DFT results

Calculations on tetragonal BaSc2Ge2 (No. 139) (face: (0 0 1)) with r2SCAN+rVV10 yield a Wulff-averaged surface energy of 0.91 J m⁻², a Wulff shape flatness of 1.68, an elongation of the equilibrium morphology of 1, a Wulff crystal sphericity of 0.86, a formation energy at a particle size of 5 nm of -0.553 eV per atom and a relative area of the {001} form in the equilibrium morphology of 9 %.